Calculations on the gas-phase reaction Li(triaz) → Li + triaz (triaz: 1,3-diisopropyltriazenido) with PBE0-D3(BJ) yield a r(Li-N), leaving ligand, reactant geometry of 1.889 angstrom, a summed Wiberg-Mayer bond order to the departing ligand of 0.41, a net Bader charge on the leaving group in the reactant of -0.91 e and an electronic dissociation energy to unrelaxed fragments of 373 kJ/mol.